Formula & Space group & System & Functional & Remark & Adsorption energy ΔE$_{ads}$ of H$_2$ dissociated into neighboring fragments, calculated with r2SCAN [eV] \\
\hline
(112)-oriented InCu$_4$Ni$_2$Sb surface & P$\bar{4}$m2, #115 & - & r2SCAN & on (112), next to Cu and Ni & -0.59 \\
(001)-oriented Bi$_4$CuNiMg$_2$Sm$_2$ surface & Pmm2, #25 & - & r2SCAN & on the MgBi side of (001), next to Bi & 1.31 \\
(52$\bar{7}$0)-oriented TiZn$_{12}$S$_{13}$ surface & R3, #146 & - & r2SCAN & on the first side of (52−70), next to Ti & -0.04 \\
(0001)-oriented TlZrSc$_2$P$_2$S$_2$ surface & P6$_3$/mmc, #194 & - & r2SCAN & on (0001), next to S and Sc & 1.66 \\
MnP-type MoAs & Pnma & (101) surface & r2SCAN & on (101), next to Mo & -1.23 \\
(100)-oriented InSc$_8$S$_4$ surface & I4/m, #87 & - & r2SCAN & on (100), next to Sc & -1.76 \\
(10$\bar{1}$0)-oriented InNiLa$_3$S$_7$ surface & P6$_3$, #173 & - & r2SCAN & on (10−10), next to In and S & 0.52 \\
(0001)-oriented Mn5Si3-type Y$_5$Si$_3$ surface & - & - & r2SCAN & on (0001), next to Si and Y & -1.14 \\